Computed values

tetragonal Pb3HgS4 (P4/mmm, #123) | DFT-r2SCAN | D(E) averaged from about 0.2 eV below to about 0.2 eV above EF: 0.056 states/eV per atom
hexagonal Au2Al (P-62m, #189) | HISS (remark: doubtful: differences from other cells or methods may come from unequal k-meshes, smearings or other settings) | D(E) averaged from about 0.2 eV below to about 0.2 eV above EF: 0.233 states/eV per atom
InGaNAs (Pm) | TM | D(E) averaged from about 0.2 eV below to about 0.2 eV above EF: 0.178 states/eV per atom
tetragonal LaAuZnGa2 (I-4m2, #119), on the lattice of LaCuZnGa2 | HSEsol | D(E) averaged from about 0.2 eV below to about 0.2 eV above EF: 0.285 states/eV per atom
tetragonal CuPt4 (I4/m, #87), -1.6% biaxial strain in the (001) plane | r²SCAN+SOC | D(E) averaged from about 0.2 eV below to about 0.2 eV above EF: 1.081 states/eV per atom | strain energy: 5.125 meV atom⁻¹ | mean in-plane stress (negative in compression): -3.643 GPa
tetragonal NbPtCu2 (P4/mmm, #123) | OFR2 | D(E) averaged from about 0.2 eV below to about 0.2 eV above EF: 1.171 states/eV per atom | average electron speed at the Fermi level: 2.999 10⁵ m/s
cubic MoNb (Fd-3m, #227) | DFT-HSE06 (remark: doubtful) | D(E) averaged from about 0.2 eV below to about 0.2 eV above EF: 0.570 states/eV per atom | average electron speed at the Fermi level: 8.719 10⁵ m/s
rhombohedral ScTaP2 (R-3m, #166) | WC | D(E) averaged from about 0.2 eV below to about 0.2 eV above EF: 0.373 states/eV per atom | average electron speed at the Fermi level: 5.175 10⁵ m/s
tetragonal Cd4PbS5 (I4/mmm, #139) | DFT-HSE06 | D(E) averaged from about 0.2 eV below to about 0.2 eV above EF: 0.033 states/eV per atom
tetragonal TaW2Ti2 (I4/mmm, #139), on the lattice of TaW2Mo2 | DFT-r2SCAN | D(E) averaged from about 0.2 eV below to about 0.2 eV above EF: 1.234 states/eV per atom | Drude plasma energy ħω_p averaged over directions: 5.603 eV | unscreened plasma energy in the basal plane: 6.196 eV | bare c-axis plasma frequency ωp,c: 4.173 eV | product of resistivity and electron mean free path, averaged over directions: 6.569 10⁻¹⁶ Ω m² | resistivity–mean free path product in the basal plane: 5.378 10⁻¹⁶ Ω m²
tetragonal Sc4ZrCu (P4/mmm, #123) | rev-vdW-DF2 | D(E) averaged from about 0.2 eV below to about 0.2 eV above EF: 1.306 states/eV per atom
orthorhombic NbRuN2 (Pmc2_1, #26) | DFT (LDA) | D(E) averaged from about 0.2 eV below to about 0.2 eV above EF: 0.485 states/eV per atom